DFT results

DFT-LDA predicts that Cl at the Be position (site 2 of 2) in monoclinic BeP$_{2}$ [No. 15] (1 in 8) (remark: doubtful: it includes the strain energy of another functional's geometry) has a substitutional energy of 2.47 eV.
DFT (PBEsol) gives Al substituting for Zn (site 3 of 5) in Ba2AgZn7 [P-4m2] (1 in 28) a substitutional energy of -0.13 eV.
r2SCAN+SOC predicts that Ta at the Hf position in hexagonal Hf$_{2}$Zr$_{3}$Sb$_{3}$ [No. 193] (1 in 8) has a substitutional energy of 0.83 eV.
DFT (r2SCAN) predicts that Zn at the Hg position (site 1 of 2) in triclinic ordered Mg$_{0.5}$Hg$_{0.5}$Se [No. 1] (1 in 8) has a substitutional energy of -1.09 eV.
DFT (r2SCAN) predicts that Te at the Se position (site 2 of 3) in monoclinic HfSn$_{3}$S$_{5}$Se$_{3}$ [No. 8] (1 in 6) has a substitutional energy of 0.56 eV.
r2SCAN-L gives Ti at the Sc position in tetragonal Ba$_{2}$ScAgO$_{4}$ [No. 123] (1 in 4) (remark: doubtful: it includes the strain energy of another functional's geometry) a substitutional energy of 0.84 eV.
SevenNet-l3i5 (machine-learned potential) gives Cu at the Au position in hexagonal HfAuIn [No. 187] (1 in 12) a substitutional energy of 0.38 eV.
PET-OMat-S (machine-learned potential) predicts that Sn at the Pb position in trigonal LaPdPb [No. 157] (1 in 9) has a substitutional energy of -0.52 eV.